| Crystal | Space group | Method | Result | experiment |
|---|---|---|---|---|
| CrSi₂ | Fddd, No. 70 | r2SCAN meta-GGA | hole effective mass along the c axis 0.61 m_e; b-axis hole mass mh,b 1.8 m_e; effective mass of holes in the a direction 3.9 m_e | CrSi2 (C40, P6222): hole mass = 5 m_e (along c), hole mass = 3 m_e (in the basal plane) |
| K₄HgAs₂ | R-3m, No. 166 | r2SCAN+rVV10 | hole eff. mass (ab plane) 2.7 m_e; hole effective mass along the c axis 10 m_e | - |
| ordered InSe₀.₅S₀.₅ | R3m, No. 160 | r2SCAN+rVV10 | hole eff. mass (ab plane) 1.9 m_e; hole effective mass along the c axis 0.13 m_e | - |
| Fr₃NbF₇ | Cm, No. 8 | r2SCAN meta-GGA | b-axis hole mass mh,b 36 m_e | - |
| CsBiZnF₆ | P-31c, No. 163 | r2SCAN meta-GGA | hole eff. mass (ab plane) 6.0 m_e | - |
| Rb₂GaNpCl₆ | P-1, No. 2 | r2SCAN+rVV10 | hole effective mass at 13° from [101] 4.0 m_e; hole effective mass at 8° from [10−1] 21 m_e; mh* (10° from b*) 26 m_e | - |
| 24R-SiC | - | r2SCAN meta-GGA | hole eff. mass (ab plane) 1.1 m_e; hole effective mass along the c axis 1.8 m_e | SiC (4H, P63mc): hole mass = 1.75 m_e (along c); SiC (6H, P63mc): hole mass = 0.66 m_e (in the basal plane) |
| Lu₇YO₁₂ | I2₁2₁2₁, No. 24 | r2SCAN meta-GGA | b-axis hole mass mh,b 3.8 m_e; effective mass of holes in the a direction 3.9 m_e; hole effective mass along the c axis 4.9 m_e | - |
| KHgScF₆ | P-31c, No. 163 | r2SCAN meta-GGA | hole eff. mass (ab plane) 11 m_e | - |
| RbPa(PO4)2 | P-3 | r2SCAN meta-GGA | hole eff. mass (ab plane) 4.2 m_e; hole effective mass along the c axis 4.0 m_e | - |
| C14H20N2NaO2P | Cc | r2SCAN+rVV10 | effective mass of holes in the a direction 4.2 m_e; b-axis hole mass mh,b 10 m_e | - |
| RbK₂GdV₂O₈ | P-3m1, No. 164 | r2SCAN meta-GGA | hole eff. mass (ab plane) 5.4 m_e; hole effective mass along the c axis 4.4 m_e | - |
| Pb₄La₂O₇ | P-1, No. 2 | r2SCAN+rVV10 | hole effective mass at 11° from [101] 1.3 m_e; mh* (16° from b*) 2.6 m_e; hole effective mass at 16° from [10−1] 4.5 m_e | - |
| YHSe | P-6m2, No. 187 | r2SCAN meta-GGA | hole eff. mass (ab plane) 0.19 m_e; hole effective mass along the c axis 1.1 m_e | - |
| C₁₆H₂₀Cl₂NiO₁₀ | P-1, No. 2 | r2SCAN+rVV10 | mh* (3° from a*) 2.0 m_e; effective hole mass along a direction 2 degrees from the crystallographic b axis 14 m_e | - |
| C₁₆H₁₀Se₄ | P2₁/c, No. 14 | r2SCAN+rVV10 | hole effective mass along the c axis 3.8 m_e; b-axis hole mass mh,b 9.7 m_e; mh* (⊥ bc plane) 22 m_e | - |
| CsAsBrF₃ | P-1, No. 2 | r2SCAN meta-GGA | hole effective mass at 2° from [1−10] 3.7 m_e; hole effective mass at 33° from [110] 12 m_e; m* of holes at 11° from the normal to (001) 41 m_e | - |
| Tl₂SeCl₂F₄ | I4/mmm, No. 139 | r2SCAN meta-GGA | hole eff. mass (ab plane) 5.4 m_e; hole effective mass along the c axis 0.89 m_e | - |
| C34H20F4O2 | P-1 | r2SCAN+rVV10 | effective mass of holes in the a direction 0.74 m_e | - |
| TiNb3O2Cl7 | C2/c | r2SCAN+U | b-axis hole mass mh,b 3.6 m_e; mh* (6° from a) 3.8 m_e; m* of holes at 6° from the normal to (001) 5.2 m_e | - |
| TlHoGeCl6 | P312 | r2SCAN+rVV10 | hole eff. mass (ab plane) 2.0 m_e; hole effective mass along the c axis 2.3 m_e | - |
| C₁₇H₁₆O₄ | P1, No. 1 | r2SCAN+rVV10 | effective mass of holes in the a direction 1.9 m_e; m* of holes at 7° from the normal to (001) 24 m_e | - |
| ZnGa₂Se₄ | P-42m, No. 111 | r2SCAN meta-GGA | hole eff. mass (ab plane) 0.63 m_e; hole effective mass along the c axis 1.0 m_e | - |
| C₁₀H₈O₄ | C2/c, No. 15 | r2SCAN+rVV10 | mh* along [10−1] 2.0 m_e; b-axis hole mass mh,b 9.8 m_e; hole effective mass at 14° from [101] 13 m_e | - |
| RbAcCoO₄ | P2₁/m, No. 11 | r2SCAN+U | effective mass of holes in the a direction 29 m_e; b-axis hole mass mh,b 49 m_e | - |
| Cs₂LiP | Cmcm, No. 63 | r2SCAN+rVV10 | effective mass of holes in the a direction 1.6 m_e; hole effective mass along the c axis 3.0 m_e; b-axis hole mass mh,b 5.4 m_e | - |
| RbInUBr6 | P-31c | r2SCAN+U | hole eff. mass (ab plane) 3.2 m_e; hole effective mass along the c axis 38 m_e | - |
| CsMoO₂Cl₃ | Imma, No. 74 | r2SCAN+rVV10 | effective mass of holes in the a direction 0.49 m_e | - |
| Ag₂Mo₃O₉(SeO₃) | P2₁/c, No. 14 | r2SCAN meta-GGA | effective mass of holes in the a direction 1.3 m_e; effective hole mass along the ab-plane normal 8.8 m_e | - |
| LaHP₂O₇·3H₂O | Aea2, No. 41 | r2SCAN+rVV10 | hole effective mass along the c axis 1.7 m_e; effective mass of holes in the a direction 2.0 m_e | - |
| C4HClN2S2 | P21/c | r2SCAN+rVV10 | b-axis hole mass mh,b 3.2 m_e; hole effective mass along the c axis 3.3 m_e; mh* (⊥ bc plane) 5.9 m_e | - |
| Na2Ba6Nb2O9(PO4)2 | P-3m1 | r2SCAN meta-GGA | hole eff. mass (ab plane) 2.5 m_e | - |